DFT results

Task: estimate the HSE06 on r2SCAN geometries result for an O atom (bonded to 1 In and 2 Ga at 1.83 to 2.12 Å) in amorphous InGaZnO4 (defect-free, quenched sample 3) (remark: such values missed their lab check; a learned potential made the glass).
Answer: nuclear quadrupole coupling constant C_Q of ¹⁷O 6.07 MHz